Nb2S3 [P-6m2] by r2SCAN -> magnetic moment 0.00 μB/atom
Zn5S3F4 [P21212] by r²SCAN+rVV10 -> magnetic moment 0.00 μB/atom
NaReN₂F [P4/mmm] by PBEsol -> magnetic moment 0.00 μB/atom
Cd4BeTe5 [I-4] by r²SCAN+rVV10 -> magnetic moment 0.00 μB/atom
NdRu₂P₂ [I4/mmm] by r2SCAN (remark: 4f moments left out) -> magnetic moment 0.00 μB/atom
Ti3IrO [Cmcm] by r2SCAN -> magnetic moment 0.00 μB/atom
Ag₁₆Cd₇Mn₂Sn₇Te₂₄S₆I₂ [Cm] by r2SCAN -> magnetic moment 0.00 μB/atom
Sm2O2(CO3) [Cmcm] by r2SCAN (remark: 4f moments left out) -> magnetic moment 0.00 μB/atom
Ti₆PtCd [Pm3̄] by r2SCAN -> magnetic moment 0.00 μB/atom
ordered Ba₀.₅Ca₀.₅ [P4/mmm] by r2SCAN -> magnetic moment 0.00 μB/atom
MgTiTa2Mo2O12 [Cmmm] by r²SCAN+rVV10 -> magnetic moment 0.00 μB/atom
Rb₂SrTa₂O₇ [I4/mmm] by r2SCAN -> magnetic moment 0.00 μB/atom